{"formula": "substrate-free HfO2 film with a thickness of 6 cation layers, cut parallel to the (010) plane of the polar Pca21 crystal", "case": "polar axis c, 2×1 cell, bare, doped with 2 Y for Hf and 1 O vacancy per 53 Å² cell, dopants in the outermost cation layer at the face with the higher vacuum level before doping", "xc": "LDA on r2SCAN+rVV10 geometries", "remark": "not checked against measurements", "E_sol (from bixbyite Y2O3, releasing m-HfO2) [eV per Y]": -0.329, "vacuum-level step of the doped film minus that of the undoped film (each as the originally higher-level face minus the other) [eV]": -1.65}
{"formula": "substrate-free ZrO2 film with a thickness of 6 cation layers, cut parallel to the (111) plane of the polar Pca21 crystal", "case": "polar c axis, 1×2 cell, 2 OH⁻ on the P+ face and 2 H⁺ on the P− face, 2 Y_Zr + 1 V_O per 92 Å² cell, Y in the outermost cation layer of the P+ face", "xc": "r2SCAN on r2SCAN+rVV10 geometries", "remark": "not checked against measurements", "E_sol (from bixbyite Y2O3, releasing m-ZrO2) [eV per Y]": -0.938}